Compound  Method  Remark  Insulator density [g/cc]  ion-clamped dielectric constant of the insulator
a-Zr₀.₆Ti₀.₄O₂/GaN heterojunction  r²SCAN  a learned potential made the glass  4.575  4.676